{"formula": "Hf2CaS4", "sg": "P2/m, no. 10", "xc": "DFT (PBEsol)", "volume per atom [A^3/atom]": 20.7}
{"formula": "CrBaS3", "sg": "P63/mmc, no. 194", "xc": "r2SCAN meta-GGA", "remark": "the magnetic order is undecided", "magnetization M [μ_B/atom]": 0.00}
{"formula": "U3Sr2Tl2O12", "sg": "R-3m, no. 166", "xc": "r2SCAN meta-GGA", "crystallographic density Dx [g/cc]": 8.43, "E_hull (compound itself excluded from the hull) [meV atom⁻¹]": 11, "crystal binding energy relative to isolated atoms [eV atom⁻¹]": 6.07}
{"formula": "Co3LuO6", "sg": "P212121, no. 19", "xc": "r2SCAN meta-GGA", "volume per atom [A^3/atom]": 9.4}
{"formula": "YCaLiN2", "sg": "P3m1, no. 156", "xc": "r2SCAN+rVV10", "volume per atom [A^3/atom]": 14.0}
{"formula": "Zn2P2Se6", "sg": "P-31m, no. 162", "xc": "r2SCAN meta-GGA", "highest hole effective mass in any crystal direction [m_e]": 1.55, "energy separation to the next band at the valence band maximum [eV]": 0.78, "smallest splitting between the lowest and next conduction bands near the conduction band minimum [eV]": 0.92, "closest approach in energy of the top valence band to the next lower band around the VBM [eV]": 0.48, "average in-plane hole effective mass (r2SCAN) [m_e]": 0.42}
{"formula": "Li2Sb", "sg": "Fm-3m", "xc": "r2SCAN meta-GGA", "ωp,mid/ωp,max (principal values)": 1}
{"formula": "Ba2CaB2O6", "sg": "R-3m, no. 166", "xc": "r2SCAN meta-GGA", "computed energy gap [eV]": 5.03}
{"formula": "Sc3Ga5O12", "sg": "Pc", "xc": "r2SCAN meta-GGA", "volume per atom [A^3/atom]": 11.1}
{"formula": "RbZnSb", "sg": "P63/mmc", "xc": "r2SCAN+rVV10", "crystallographic density Dx [g/cc]": 4.59, "E_hull (compound itself excluded from the hull) [meV atom⁻¹]": -98, "crystal binding energy relative to isolated atoms [eV atom⁻¹]": 2.26}
{"formula": "LuBaLiO3", "sg": "Cmcm, no. 63", "case": "temperature: 300", "xc": "Boltzmann equation in r2SCAN+rVV10", "isotropic average of the lattice thermal conductivity tensor at 300 K (Boltzmann transport, r2SCAN meta-GGA) [W/(m·K)]": 4.82, "fractional contribution of intermode tunnelling to κph at T = 300 K from the phonon Boltzmann equation in r2SCAN [%]": 6}
{"formula": "BiIrZr", "sg": "F-43m, no. 216", "xc": "r2SCAN+D4", "E_f [eV atom⁻¹]": -0.78}
{"formula": "LuScB2O6", "sg": "P21/c, no. 14", "xc": "r2SCAN meta-GGA", "magnetization M [μ_B/atom]": 0.00}
{"formula": "La2Cl3", "sg": "I4/mmm, no. 139", "xc": "r2SCAN+rVV10", "E_f [eV atom⁻¹]": -2.19}
{"formula": "RhCs3ClF5", "sg": "C2/m, no. 12", "xc": "HSE06 hybrid DFT", "computed energy gap [eV]": 4.24}
{"formula": "NaTlF4", "sg": "P4/mmm", "xc": "HSE06 hybrid DFT", "computed min. direct gap [eV]": 4.17}